According to r2SCAN meta-GGA, Mn₄SiSe₂ (space group #139) has a bulk modulus B of 22 GPa.

At the G0W0@HSE06 with spin-orbit coupling level, As₂TeSe₂ (space group #14) shows a signed inversion gap at the G0W0 level (negative when bands are inverted) of 2.14 eV, an energy margin of the class assignment at the G0W0 level of 2.14 eV and a lasting inversion energy E_inv at the G_0W_0 level of 2.14 eV.

According to r2SCAN meta-GGA, Ga₂Sn₂O₅ (space group #14) has a total magnetic moment per atom of 0.0 μB/atom.

At the r2SCAN+U level, Ni2IrO5 (space group Cc) shows an E_f of -1.0 eV/atom.

According to PBEsol+DMFT at 600 K, Mn₃Te₄ (space group #12) (double counting: following, bands: pbesol, kelvin: 600) has a spectral weight on magnetic ions normalised to the total at the poorer edge of the DMFT energy gap, assigned 0 if there is no gap or a broad band sets it of 0.00 %.

According to r2SCAN meta-GGA, a (100)-oriented Ti₄MnIn₂Al surface (space group #123) has a surface energy σ of 1.5 J/m^2.

At the r2SCAN meta-GGA level, InMoN2 (space group P42/mmc) shows an E_f of 0.0 eV/atom.

At the r2SCAN+rVV10 level, Tl2UO6 (space group P321) shows a calculated band gap Eg of 1.6 eV.

At the DFT (PBEsol) level, Ti₃Fe₄Ge (space group #229) shows a ρ_calc of 7.59 g/cm³, an energy relative to competing phases of 20 meV atom⁻¹ and a DOS at the Fermi level of 0.12 per eV per atom.

At the G0W0@r2SCAN level, LiNO₃ (space group #178) (start: r²SCAN) shows a min. Eg^dir (G0W0, r2SCAN start) of 8.98 eV and a minimum direct gap minus fundamental gap from G0W0 on top of r2SCAN of 0.04 eV.

According to r2SCAN+U, NaCuVF7 (space group C2/c) has a shear modulus μ of 20 GPa and an elastic modulus of 53 GPa.

According to r2SCAN+rVV10, Ag₂FeSbC₂O₄F₁₂ (space group #8) has an E_f of -1.9 eV/atom.